First-principles data

Crystal	Symmetry	Method	net magnetic moment μ [Bohr magnetons per atom]
manganese orthogermanate (Mn2GeO4)	I-4	r2SCAN+U	0.00
lead(IV) oxide (PbO2)	Pnma	DFT-PBE	0.00
LiSn	I4_1/a	DFT (r2SCAN)	0.00
thallium oxychloride (TlOCl)	Pmmn	vdW-DF3-opt2	0.00